Simulation summary

Compound; System; Functional; Remark; Result
InGaZnO4 in the amorphous phase; "Zn atom (bonded to 4 O; 2.51 Å from the defect) at interstitial H (charge +1; as a hydroxyl; nearest metals Ga at 2.5 Å, Zn at 2.5 Å, Zn at 2.7 Å, Ga at 2.8 Å and Ga at 3.0 Å)"; LAK on r2SCAN geometries; "such values missed their lab check; a learned potential made the glass; includes a lasting rearrangement of the glass; the sign means little, as η is near 1"; ⁶⁷Zn C_Q -15.4 MHz
amorphous In-Zn-O with In:Zn = 1:3; Zn atom (bonded to 4 O at 1.88 to 2.12 Å), quenched sample no. 3, free of defects; LAK on r2SCAN geometries; "such values missed their lab check; a learned potential made the glass"; ⁶⁷Zn C_Q 35.8 MHz
non-crystalline In–Ga–Zn oxide with [In]:[Ga]:[Zn] = 1:1:4; "Zn atom (with a share of the trapped electrons; neighbours O at 1.97, 2.05 and 2.07 Å; nearest metal Zn at 2.50 Å; 1.58 Å from the defect) at an O vacancy holding one H (charge -1; as H on metal; the missing O was bonded to 4 Zn; nearest metals Zn at 1.1 Å, Zn at 1.6 Å, Zn at 2.2 Å, Zn at 3.2 Å and Zn at 3.3 Å)"; HSE06 on r2SCAN geometries; "such values missed their lab check; a learned potential made the glass; metals trap two of the electrons, and in HSE06 such forms are almost never as stable as charge +1; includes a lasting rearrangement of the glass"; "⁶⁷Zn C_Q -12.7 MHz; electric field gradient asymmetry parameter 0.05"
amorphous In-Ga-Zn oxide (In:Ga:Zn = 4:2:3); "Zn atom (bonded to 5 O; 3.90 Å from the defect) at interstitial H (charge -1; as H on metal; nearest metals Zn at 1.7 Å, Zn at 1.8 Å, In at 2.4 Å, In at 3.2 Å and Ga at 3.2 Å)"; LAK on r2SCAN geometries; "such values missed their lab check; a learned potential made the glass; usually not the lowest form at this charge; includes a lasting rearrangement of the glass"; ⁶⁷Zn C_Q 36.8 MHz
amorphous In-Ga-Zn oxide (In:Ga:Zn = 1:1:2); "Zn atom (bonded to 4 O; 3.52 Å from the defect) at interstitial H (charge -1; as a hydroxyl; nearest metals Zn at 2.5 Å, Zn at 2.6 Å, Ga at 2.9 Å, In at 3.4 Å and Ga at 3.5 Å)"; r2SCAN meta-GGA; "such values missed their lab check; a learned potential made the glass; metals trap two of the electrons, and in HSE06 such forms are almost never as stable as charge +1"; "⁶⁷Zn C_Q -14.0 MHz; electric field gradient asymmetry parameter 0.53"
non-crystalline In–Ga–Zn oxide with [In]:[Ga]:[Zn] = 1:3:6; "Zn atom (with a share of the trapped electrons; neighbours O at 1.99, 2.00 and 2.00 Å; nearest metal In at 2.59 Å; 4.65 Å from the defect) at interstitial H (charge -1; as a hydroxyl; nearest metals Zn at 2.4 Å, Zn at 2.7 Å, In at 2.7 Å, In at 2.7 Å and In at 2.8 Å)"; HSE06 on r2SCAN geometries; "such values missed their lab check; a learned potential made the glass; metals trap two of the electrons, and in HSE06 such forms are almost never as stable as charge +1; includes a lasting rearrangement of the glass"; "⁶⁷Zn C_Q 20.2 MHz; electric field gradient asymmetry parameter 0.51"
amorphous In-Ga-Zn oxide (In:Ga:Zn = 3:1:2); "Zn atom (bonded to 4 O; 3.67 Å from the defect) at an O vacancy holding one H (charge -1; as H on metal; the missing O was bonded to 3 In; nearest metals In at 1.5 Å, In at 2.2 Å, Ga at 2.5 Å, In at 2.7 Å and In at 3.5 Å)"; LAK on r2SCAN geometries; "such values missed their lab check; a learned potential made the glass; it may ionize in a larger cell; metals trap two of the electrons, and in HSE06 such forms are almost never as stable as charge +1; includes a lasting rearrangement of the glass"; ⁶⁷Zn C_Q -12.7 MHz
amorphous Ga-Zn-O with Ga:Zn = 1:2; Zn atom (bonded to 4 O at 1.87 to 2.09 Å), quenched sample no. 1, free of defects; r2SCAN meta-GGA; "such values missed their lab check; a learned potential made the glass"; "⁶⁷Zn C_Q -24.7 MHz; electric field gradient asymmetry parameter 0.57"
non-crystalline In–Ga–Zn oxide with [In]:[Ga]:[Zn] = 3:2:1; "Zn atom (bonded to 4 O; 3.76 Å from the defect) at an O vacancy (charge 0; the missing O was bonded to 2 In and 1 Ga; nearest metals In at 1.7 Å, In at 1.8 Å, Ga at 2.4 Å, In at 3.0 Å and Ga at 3.4 Å)"; r2SCAN meta-GGA; "such values missed their lab check; a learned potential made the glass"; "⁶⁷Zn C_Q 20.8 MHz; electric field gradient asymmetry parameter 0.53"